r2SCAN run on a-InGaZnO₄ cooled at a rate of 3 × 10¹² K/s, O atom (of a hydroxyl; neighbours Zn at 2.11 Å (which has 5 O), In at 2.24 Å (6 O), Zn at 2.48 Å (5 O); H at 0.988 Å; 0.99 Å from the defect) at interstitial H (charge -1; as a hydroxyl; nearest metals In at 2.5 Å, In at 2.5 Å, In at 2.7 Å, Zn at 2.8 Å and Zn at 2.8 Å) (remark: such values missed their lab check; a learned potential made the glass; it may ionize in a larger cell; metals trap two of the electrons, and in HSE06 such forms are almost never as stable as charge +1; includes a lasting rearrangement of the glass) finished: ¹⁷O quadrupolar coupling constant C_Q = -5.29 MHz, ηQ = 0.69